First-principles data

compound	symmetry	theory	single-crystal elastic constant C33 [GPa]	single-crystal elastic constant C44 [GPa]	isotropic Poisson ratio (VRH)	speed of sound (longitudinal, polycrystalline) [km s⁻¹]	polycrystalline transverse sound velocity [km s⁻¹]	Debye temperature from elastic constants [K]
Mg<sub>2</sub>HfZn<sub>6</sub>	P6/mmm, hexagonal	DFT (PBEsol)	125.0	31.42	0.288	4.408	2.407	316.1
Hf<sub>3</sub>TiC<sub>2</sub>N<sub>2</sub>	P4/mmm, tetragonal	DFT (PBEsol)	552.5	174.2	0.205	6.730	4.100	600.5